trigonal Co2AlSi2 (11-20) deposited on α-W (110), lattice match 3 | r2SCAN+rVV10 | work of separation: 4.71 J/m² | shortest distance across: 2.55 Å | contact potential: 0.0293 eV
fluorite-type NiSi2 (110) deposited on cubic ScB12 (110) | r2SCAN+rVV10 | work of separation: 3.14 J/m² | shortest distance across: 2.04 Å | contact potential: -0.721 eV
cubic VN (100) deposited on rhombohedral Sb2TeSe2 (0001) | r2SCAN+rVV10 (remark: this method failed a lab check: work of separation) | work of separation: 0.553 J/m²
PbFCl-type NdSF (001) deposited on cubic BaTe (100) | r2SCAN+rVV10 | work of separation: 0.358 J/m² | shortest distance across: 3.22 Å | interface dipole: 0.451 eV
chalcopyrite CuAlTe2 (001) deposited on rock-salt MgO (100) | r2SCAN+rVV10 | work of separation: 0.207 J/m² | shortest distance across: 3.17 Å | interface dipole: 0.354 eV
AuCu3-type TmIn3 (100) deposited on β′-NbRu (101) | r2SCAN+rVV10 | work of separation: 3.09 J/m² | shortest distance across: 2.76 Å | contact potential: -0.893 eV
cubic InSb (110) deposited on cubic SrF2 (110) | r2SCAN+rVV10 | work of separation: 0.253 J/m² | shortest distance across: 2.16 Å | interface dipole: 1.17 eV
Pnma IrSi(101) on Fm-3m Au(111), fit 2 | r2SCAN+rVV10 | work of separation: 2.58 J/m² | shortest distance across: 2.39 Å | contact potential: -0.0856 eV